DFT results

crystal  symmetry  case  method  remark  E_f [eV]
tetragonal B2RuTi2  #127  V(Ti)[0] center, 30-atom cell, chemical potentials of the pure elements  LDA  doubtful: it includes the strain energy of another functional's geometry  5.9
Pb7SSe2Te4  P1  neutral Pb vacancy (site 1 of 7), 28-atom cell, from the pure elements  LDA  -  1.8
trigonal AlCo8Nb3  #156  V(Nb)[0] center (next to 12 Co and 4 Nb), 36-atom cell, chemical potentials of the pure elements  r2SCAN  -  2.3
Ti3Ga  Pm-3n  neutral Ti vacancy, 32-atom cell, Ti-rich  r2SCAN+D3(BJ)  -  2.2
tetragonal Al6IrNiRu4  #99  V(Ru)[0] center (site 4 of 4), 48-atom cell, chemical potentials of the pure elements  MACE-MPA-0 (machine-learned potential)  -  1.3
tetragonal InRu3Ta2  #123  In(Ru)[0] center (next to 6 Ru and 8 Ta), 24-atom cell, chemical potentials of the pure elements  HSE06  doubtful: it includes the strain energy of another functional's geometry  3.1
tetragonal In2NiRh4Zn  #123  In(Zn)[0] center, 32-atom cell, chemical potentials of the pure elements  MACE-MPA-0 (machine-learned potential)  -  0.1
trigonal S7SeSn2Ta2  #156  Ta(Sn)[0] center (site 2 of 2), 48-atom cell, chemical potentials of the pure elements  r2SCAN  doubtful: it includes the strain energy of another functional's geometry  -1.6
tetragonal CGe2Mn2Zr2  #139  V(C)[0] center, 35-atom cell, chemical potentials of the pure elements  PBEsol  -  0.7
cubic Mo15Ta  #221  Ta(Mo)[0] center (site 1 of 4), 32-atom host supercell, Ta-rich regime  r2SCAN  -  -0.6
YScIrNi  F-43m  neutral Ni-on-Ir antisite, 32-atom cell, from the pure elements  GAM  doubtful: it includes the strain energy of another functional's geometry  0.8
rhombohedral CaMgSc2Zn4  #166  V(Ca)[0] center, 32-atom cell, chemical potentials of the pure elements  HSE06  doubtful: it includes the strain energy of another functional's geometry  1.0
monoclinic PdPtSi  #8  V(Pt)[0] center (4-fold site), 27-atom cell, chemical potentials of the pure elements  PBEsol  -  1.3
cubic Cu4NbPt  #216  V(Cu)[0] center, 24-atom cell, chemical potentials of the pure elements  rev-vdW-DF2  doubtful: it includes the strain energy of another functional's geometry  0.6
LiBaOH  P4/nmm  neutral H vacancy, 32-atom cell, from the pure elements  MACE-MPA-0 (machine-learned potential)  -  1.2
trigonal Se2Te2TiZr  #156  V(Te)[0] center (next to 3 Zr), 24-atom cell, chemical potentials of the pure elements  PET-OMAD-S (machine-learned potential)  doubtful: it includes the strain energy of another functional's geometry  2.5
GaRhSe3  -  V(Ga)[0] center in a sheet, 20-atom cell, chemical potentials of the pure elements  HSE06  doubtful: it includes the strain energy of another functional's geometry  3.7
tetragonal CaMg4Sn3  #123  V(Mg)[0] center, 32-atom cell, chemical potentials of the pure elements  HSE06  doubtful: it includes the strain energy of another functional's geometry  0.8
tetragonal AgBaO2  #123  Ag(Ba)[0] center, 32-atom cell, chemical potentials of the pure elements  mBEEF  doubtful: it includes the strain energy of another functional's geometry  6.9
tetragonal Mo6NbTi  #123  Ti(Nb)[0] center, 32-atom cell, chemical potentials of the pure elements  r2SCAN  -  -0.1
orthorhombic GeMnNi  #62  V(Ni)[0] center, 24-atom cell, chemical potentials of the pure elements  MACE-MPA-0 (machine-learned potential)  -  1.1
cubic CuSe4Ta4Te4  #216  Se(Te)[0] center, 52-atom cell, chemical potentials of the pure elements  HSE06  doubtful: it includes the strain energy of another functional's geometry  -0.3
tetragonal Ni2P2U  #139  V(Ni)[0] center, 25-atom cell, chemical potentials of the pure elements  LDA  doubtful: it includes the strain energy of another functional's geometry  0.9
anti-K2NiF4-type Br2K4O  -  V(K)[0] center (14-fold site), 35-atom cell, chemical potentials of the pure elements  SevenNet-0+D3(BJ) (machine-learned potential)  -  2.1